## BAl₆P₂As₅ (space group #44), (001) in-plane biaxial strain of -0.5%
r2SCAN results
hole eff. mass (directional harmonic avg.): 0.317 m0
strain energy Es: 0.446 meV per atom
average in-plane stress (σxx + σyy)/2 (tensile > 0): -0.695 GPa

## VTl₂SCl₅ (space group #107)
BLYP results
hole eff. mass (directional harmonic avg.): 2.258 m0

## magnesium orthogermanate (space group #164)
PBEsol results
remark: doubtful
hole eff. mass (directional harmonic avg.): 5.628 m0

## AlIn₄P₂Sb₃ (space group #5), +5.4% [001]/[010] shear strain
r2SCAN results
hole eff. mass (directional harmonic avg.): 0.142 m0
strain energy Es: 10.14 meV per atom
shearing stress (τ): 2.020 GPa